Simulation summary

ZnSnO3 [C2/m] was studied in PBE+rVV10L, where its electron effective mass equals 0.24 electron masses.